Calculated properties

- one Mo atom filling a single Al vacancy in the top atomic layer of the Al-terminated (100) facet of NiAl: r²SCAN+rVV10 on rescaled rev-vdW-DF2 geometries (remark: the same calculation in rev-vdW-DF2 missed its lab check on pure metals; the clean slab may be magnetic) Mo-for-Al substitution energy vs. solid molybdenum and aluminum 2.18 eV
- InSb:Zn (F-43m, N_Zn = 4.5×10²⁰ cm⁻³, 3.12% of In sites), periodically arranged neutral impurities, cell dimensions from r2SCAN+rVV10 for the undoped crystal, no spin-orbit interaction: LAK on r²SCAN geometries (remark: not checked against measurements) Fermi energy measured down from the top of the valence band in the dopant-free host with as many holes and a uniform neutralizing background 0.198 eV
- α-cristobalite SiO2(101) with 4.9 Q³ silanols/nm², C atom (in C7H17HfN2O2; bonded to 2 H, N and C; one of 2 alike) of the adsorbed product of the step O-Hf(NEtMe)3* + HCOOH → O-Hf(NEtMe)2(O2CH)* + HNEtMe (earlier: Hf(NEtMe)4 binds at O-H and loses NEtMe as HNEtMe), at a coverage of 0.61/nm²: r²SCAN on r²SCAN+rVV10 geometries (remark: the product may have lower forms) Bader charge on C in the ground state 0.39 e, Bader charge of C with the core hole (hole charge included) -0.73 e, Bader electrons gained by the adsorbate upon core-hole creation (overestimates the charge transfer) 0.07, highest minus lowest initial-state C 1s core-level shift (CLS) among like atoms 0.17 eV
- amorphous Si3N4 surface terminated with 4.3 NH2 and 4.3 NH per nm², etch step (*N)3Si(OH) + H2O(g) → (*N)2Si(OH)2 + *NH (H2O breaking the Si-N back bond), site: Si, initial bonds: O 1.65 Å, N 1.74 Å, N 1.75 Å, N 1.77 Å, bond broken: 1.77 Å, cell area: 1.16 nm²: transition-state theory on HSE06-D3(BJ)//r²SCAN+rVV10 (remark: r2SCAN+rVV10 missed its lab check on barriers; a lower path may exist; its edge-sharing tetrahedra may be unusually reactive; one patch of a glass that a learned potential made; one site of one small amorphous model; the surface is metastable, as it has a lower form) log10 of the rate of passage through the TS in s⁻¹ per free site from the gas-phase reactant at 1 Torr and 25 °C -27.6, log10 of the rate of passage through the TS in s⁻¹ per free site from the gas-phase reactant at 1 Torr and 250 °C -15.2, log10 of the rate of passage through the TS in s⁻¹ per free site from the gas-phase reactant at 1 Torr and 600 °C -8.5, log10(k/s⁻¹) for barrier crossing from the adsorbed state at 25 °C -26.3, log10(k/s⁻¹) for barrier crossing from the adsorbed state at 250 °C -9.9, log10(k/s⁻¹) for barrier crossing from the adsorbed state at 600 °C -1.2
- amorphous In-Ga-Zn oxide (In:Ga:Zn = 3:2:1), O atom (bonded to 2 In, 1 Ga and 1 Zn; 2.80 Å from the defect) at an O vacancy (charge 0; the missing O was bonded to 3 In and 1 Zn; nearest metals In at 1.9 Å, Zn at 1.9 Å, In at 2.1 Å, In at 3.2 Å and Zn at 3.5 Å): r²SCAN (remark: not checked against measurements; a learned potential made the glass; it may ionize in a larger cell; with the core hole its sign may differ) initial-state O 1s core-level shift (CLS) from the mean O binding energy in the defect-free film 0.20 eV, O 1s binding energy shift in the initial-state approximation, relative to the same atom without the defect 0.23 eV
- V2AlC (P6_3/mmc, #194), vacancy-mediated Sn diffusion, replacing aluminum, with an aluminum-site vacancy as its partner: r²SCAN (remark: this method missed its lab check; diffusion in real samples may be far faster) activation energy of diffusion with equilibrium vacancies, referenced to bulk Al 3.45 eV
- monoclinic ZrO2(010) slab contacted on both sides by TiN(001), with a surplus of 5.5 O atoms nm⁻², added C atom (bonded to 2 O at 1.27 to 1.30 Å and 1 N at 1.32 Å; 1.3 Å outside the electrode's outer plane) at interstitial C (1.3 Å outside the electrode's outer plane) in a stack: LAK ΔSCF on r²SCAN geometries (remark: atoms' shifts narrowly missed their lab check; one small model of the interface; the oxide's binding energies are probably too high) C 1s core-electron binding energy (CEBE) from the Fermi level, with one-line calibration to experiment 288.20 eV
- gaseous Fe(iPr-amd)2, name: bis(N,N'-diisopropylacetamidinato)iron: binary-encounter-Bethe (BEB) theory on Hartree-Fock orbitals with an ωB97M-V threshold (remark: not checked against measurements) total electron ionization cross section at 50 eV 47.3 Å², total electron ionization cross section at 70 eV 51.0 Å², total electron ionization cross section at 100 eV 50.3 Å², total electron ionization cross section at 200 eV 40.8 Å², total electron ionization cross section at 500 eV 24.4 Å², total electron ionization cross section at 1000 eV 14.9 Å²
- OsAl (Pm-3m, #221), vacancy-mediated Sn diffusion, replacing osmium, with an osmium-site vacancy as its partner: RPBE on r²SCAN geometries (remark: not checked against measurements; an upper bound; activation energies built on it missed their lab check) Em (3D) 2.93 eV, highest transition-state energy among the impurity hops, referenced to the ground-state impurity–vacancy complex 1.47 eV
- rutile GeO2, Pd(Ge) defect, charge -1, spin 1/2, about C2h symmetry, nucleus: Ge with 6 O at 1.80 to 1.92 Å, 3.47 Å from the atom with the most spin, mean of 4 alike: PBEsol on HSE06 geometries (remark: the isotropic part lacks core polarization) a_iso(⁷³Ge) -14.4 MHz, anisotropic ⁷³Ge hyperfine coupling constant b (A∥ = a + 2b) -0.44 MHz
- zincblende GaP, Va(Ga)–N(P), charge -1, spin 1, about C3v symmetry, nucleus: Ga with 4 P at 2.34 to 2.37 Å, 2.34 Å from the atom with the most spin, mean of 3 alike: PBEsol on HSE06 geometries spin-up minus spin-down electron count in the atom's Voronoi cell 0.009 electrons
- wurtzite ZnO(10-10) fluorinated to 11.9 F/nm², Cl atom (bonded to 2 Zn of the surface) of reacted SiH2Cl2 (split into ClFH2Si (with F from the slab, with no bond to the surface) and Cl (on Zn)), at a coverage of 0.75/nm²: PBEsol ΔSCF on r²SCAN+rVV10 geometries (remark: its lab check passed, but had no case like this; the surface is metastable, as it has a lower form; other products may be lower) Cl 2p3/2 binding energy (referenced to the vacuum level of the adsorbate-free surface, calibrated to one measured line) 205.34 eV
- a-InGaO (In:Ga = 2:1), Ga atom (bonded to 4 O; 1.99 Å from the defect) at an O vacancy (charge 0; the missing O was bonded to 2 In and 1 Ga; nearest metals In at 1.7 Å, In at 1.9 Å, Ga at 2.0 Å, In at 3.6 Å and In at 3.8 Å): HSE06 on r²SCAN geometries (remark: such values missed their lab check; a learned potential made the glass) ⁷¹Ga NMR quadrupolar coupling parameter C_Q 23.4 MHz
- the reaction Ta(NH3)I5* → Ta(NH2)(HI)I4* on N-terminated ε-TaN(10-11): optB88-vdW//rev-vdW-DF2 (remark: the same calculation in rev-vdW-DF2 missed its lab check; the path may rise further; only an estimate, as no saddle converged; further bonds break past the saddle; the top lies below the separated reactants or products) Ea from the adsorbed reactant 0.61 eV
- reaction Ti(CH3CH(CH3)O)* → Ti(CH3CH(CH2)O)* + H* on Si/Ti-terminated C54-TiSi2(131) (axes a < b < c): RPBE//rev-vdW-DF2 (remark: this method puts whole depositions too far uphill) reaction energy with each species adsorbed separately 0.39 eV
- a-InGaO (In:Ga = 1:5), O atom (bonded to 1 In and 2 Ga; 3.75 Å from the defect) at interstitial H (charge +1; as a hydroxyl; nearest metals Ga at 2.3 Å, Ga at 2.5 Å, Ga at 2.5 Å, Ga at 2.7 Å and Ga at 3.2 Å): LAK on r²SCAN geometries (remark: such values missed their lab check; a learned potential made the glass) electric quadrupole coupling constant C_Q of the O-17 nucleus 5.25 MHz